{"formula": "pristine Si0.5Ge0.5(100) with buckled dimers in a p(2×2) arrangement", "case": "F atom (in F5W; bonded to W; F-W 1.86 Å) of reacted WF6 (split into F5W (on Ge and Si) and F (on Si)), coverage 0.82 per nm²", "xc": "HSE06 ΔSCF on r²SCAN+rVV10 geometries", "remark": "not checked against measurements; one random arrangement of the alloy; other products may be lower; less sure, as electrons probably drifted into a level that the hole pulls down", "F 1s binding energy shift relative to F bonded to W in gas-phase WF6 [eV]": -4.01}
{"formula": "amorphous oxide with a metal composition of In:Ga:Zn = 3:2:1", "case": "In atom (bonded to 5 O; 3.59 Å from the defect) at interstitial H (charge +1; as a hydroxyl; nearest metals Ga at 2.4 Å, In at 2.5 Å, In at 2.8 Å, In at 2.9 Å and In at 3.0 Å)", "xc": "DFT (r2SCAN)", "remark": "not checked against measurements; a learned potential made the glass; without the cell's charged background, about 0.2 eV higher per unit of positive charge; with the core hole its sign may differ", "In 1s XPS binding energy shift (initial-state approximation) referenced to the mean of all In sites in the defect-free film [eV]": 0.34, "ΔE_B(In 1s, initial state) with respect to the same site in the defect-free cell [eV]": 0.09}